Simulation summary

Crystal; Space group; Theory; Result
ordered K0.25Na0.75CuS; C2/m; HSE; "mean interatomic distance between potassium and its 12 nearest neighbouring atoms 3.216 Å; mean interatomic distance between sodium and its 12 nearest neighbouring atoms 3.093 Å"
KRbAl2As2O; P-1; HSE; mean interatomic distance between potassium and its 12 nearest neighbouring atoms 3.470 Å